Simulation summary

In5N4Sb (I-4) / GFN1-xTB (tight binding) / bulk modulus 64 GPa
Al3ZnBa (I4mm) / PBEsol / bulk modulus 57 GPa
NbAu4 (I4/m) / PET-OMat-S (machine-learned potential) / bulk modulus 148 GPa
In4PSb3 (P-4m2) / PET-OMat-S+D3(BJ) (machine-learned potential) / bulk modulus 45 GPa
Al5P3As2 (Imm2) / r2SCAN / bulk modulus 85 GPa
BeK2O2 (I4/mmm) / MACE-MPA-0 (machine-learned potential) / bulk modulus 31 GPa
WTa2CN2 (Amm2) / PET-MAD-S 1.6 (machine-learned potential) / bulk modulus 286 GPa
Rh2CdMgN2 (P4/mmm) / HSE06 / bulk modulus 143 GPa
CrNi4 (I4/m) / PET-OMat-S (machine-learned potential) / bulk modulus 207 GPa
PbKSeI (R3m) / PET-MAD-S 1.6 (machine-learned potential) / bulk modulus 24 GPa
W2CGe (R3m) / SevenNet-0 (machine-learned potential) / bulk modulus 160 GPa
Ni4Pt2PdCoGe2Si2 (I4mm) / MACE-MPA-0 (machine-learned potential) / bulk modulus 173 GPa